[hybrid DFT (HSE06)] zinc indium gallium oxide (ZnInGaO4) [R3m], substitutional rhodium on the indium site: distance from the Rh atom to its nearest neighbour, O (charge +2) = 1.88 Å, displacement of the Rh atom from the lattice site (charge +2) = 0.02 Å, distance from the Rh atom to its nearest neighbour, O (charge +1) = 1.99 Å, displacement of the Rh atom from the lattice site (charge +1) = 0.02 Å, distance from the Rh atom to its nearest neighbour, O (charge 0) = 2.07 Å, displacement of the Rh atom from the lattice site (charge 0) = 0.02 Å
[DFT (r2SCAN)] rock-salt MgO, substitutional rhodium on the magnesium site: distance from the Rh atom to its nearest neighbour, O (charge 0) = 2.14 Å, displacement of the Rh atom from the lattice site (charge 0) = 0.00 Å, distance from the Rh atom to its nearest neighbour, O (charge -1) = 2.29 Å, displacement of the Rh atom from the lattice site (charge -1) = 0.00 Å